Calculated properties

| Formula | Symmetry | System | Theory | Result |
|---|---|---|---|---|
| Mn$_2$SiGe | P2$_1$, no. 4 | - | PBEsol | volume 11.8 Å^3/atom |
| AuCuBr$_6$ | R$\bar{3}$, no. 148 | biaxially strained by -3% in the (0001) plane, cell otherwise fixed | GAM | E$_{strain}$ 7.560 meV atom⁻¹; ⟨σ$_∥$⟩ (tension positive) -1.156 GPa |
| MgAg$_2$ZrSe$_4$ | I$\bar{4}$, no. 82 | - | PBEsol | direction-averaged hole mass m$_h$ (harmonic mean) 1.026 m_0; arithmetic mean of the Voigt and Reuss shear moduli 8.60 GPa; isotropic Young's modulus in the Voigt–Reuss–Hill (VRH) scheme 24.47 GPa; single-crystal elastic constant C11 60.87 GPa; single-crystal elastic constant C12 47.23 GPa |
| C$_{10}$H$_4$N$_2$S$_2$ | P$\bar{1}$, no. 2 | - | r2SCAN+D3(BJ) | direction-averaged hole mass m$_h$ (harmonic mean) 1.804 m_0 |